Calculated properties

## m-hafnium dioxide, Sr replacing Hf adjacent to Zr replacing Hf, charge -1, spin 1/2, about C1 symmetry, nucleus: Hf with 7 O at 2.04 to 2.21 Å, 3.09 Å from the atom with the most spin
DD-PBE0 on HSE06 geometries results
remark: the isotropic part lacks core polarization
isotropic ¹⁷⁷Hf hyperfine coupling a: -6.55 MHz
axial ¹⁷⁷Hf hyperfine coupling b (A∥ = a + 2b): -0.28 MHz